Computed values

Q: What does HSE06@PBE give for LiF2H (space group R-3m)?
A: The calculated energy band gap is 10.53 eV.

Q: What does r²SCAN give for K6Na6BiP3 (space group Cm)?
A: The calculated energy band gap is 0.54 eV.

Task: estimate the SCAN0 result for KMgBiF6 (space group P312) (at 3 GPa).
Answer: calculated energy band gap 6.64 eV

Task: estimate the HSE03 result for Y2S2Se (space group Imm2).
Answer: calculated energy band gap 2.05 eV

Q: What does HSE give for Ho2CN2O2 (space group P-3m1) (at 5 GPa) (remark: doubtful: the cells may be in different spin or electronic states, so their differences needn't come from the stated change)?
A: The calculated energy band gap is 5.15 eV.

Task: estimate the r²SCAN result for PbHg2ZnS4 (space group R3m).
Answer: calculated energy band gap 0.77 eV

Q: What does r²SCAN give for RuRhCo2Al4 (space group I4/mmm) (+1.5% biaxial strain in the (001) plane, other dimensions held)?
A: The calculated energy band gap is 0.00 eV.

Task: estimate the r²SCAN result for V7Ir (space group Im-3m).
Answer: calculated energy band gap 0.00 eV

Q: What does HSE give for Ta6WSi (space group Pm-3)?
A: The calculated energy band gap is 0.00 eV.

Task: estimate the LDA result for Ca2Au4Zn3Ga (space group P-4m2).
Answer: calculated energy band gap 0.00 eV

Task: estimate the HSE result for pyrochlore calcium pyrotantalate (+0.8% uniaxial strain along [111]).
Answer: calculated energy band gap 3.76 eV

Q: What does r²SCAN give for Sn2Ta2O7 (space group C2/m) (+3% biaxial strain in the (001) plane)?
A: The calculated energy band gap is 2.18 eV.

Q: What does GGA-PBEsol give for CoNi3Ag4 (space group R3m)?
A: The calculated energy band gap is 0.00 eV.

Q: What does HSE give for ytterbium(II) iodide (space group Pnma)?
A: The calculated energy band gap is 3.31 eV.

Task: estimate the TM result for PdNi3Si2 (space group P-6m2) (on the lattice of CoNi3Si2).
Answer: calculated energy band gap 0.00 eV

Task: estimate the GAM result for Cd2LaPt (space group Cmcm).
Answer: calculated energy band gap 0.00 eV

Task: estimate the HSE result for tetragonal SrSnO3 (space group I4/mcm) (at 6 GPa).
Answer: calculated energy band gap 3.96 eV
As measured, SrSnO3 (Pnma) at ambient pressure has a band gap of 4.16 eV.

Q: What does TASK give for BaSr2MgTe4 (space group Imma)?
A: The calculated energy band gap is 2.96 eV.

Task: estimate the GGA-PBEsol result for MgBe3Se4 (space group P-43m) (-1.5% biaxial strain in the (001) plane).
Answer: calculated energy band gap 2.47 eV

Q: What does HSE give for Mg2Sc2Cu (space group I4/mmm)?
A: The calculated energy band gap is 0.00 eV.

Q: What does PBE0 give for Rb2PbCl4 (space group C2/m)?
A: The calculated energy band gap is 5.02 eV.

Task: estimate the PBEsol+DMFT result for MnFe4Co2Pd (space group P4/mmm).
Answer: calculated energy band gap 0.00 eV

Task: estimate the LDA result for indium bismuthide (space group P4/mmm).
Answer: calculated energy band gap 0.00 eV

Q: What does rev-vdW-DF2 give for Nb2Sn3S6Se4 (space group P3m1)?
A: The calculated energy band gap is 0.00 eV.